DFT results

- cubic SrTiO3 [Pm-3m], +0.5% uniaxial strain along [001]: PET-OMat-S (machine-learned potential) energy relative to the unstrained cell 0.241 meV/atom, uniaxial stress, positive in tension 1.271 GPa
- Sn2GeSi5 [Cmm2]: TPSS calculated band gap 0.2 eV
- Ni2AuAg [C2/m], spins ferromagnetic: PBE density of states within about 0.4 eV of the Fermi level 1.098 states/eV per atom, spin polarisation near the Fermi level -49.06 %, largest spin moment on one atom 0.433 μB
- TaOCl3 [P4_2/mnm], P = 1.5 GPa: r2SCAN+D3(BJ) volume 21 Å³/atom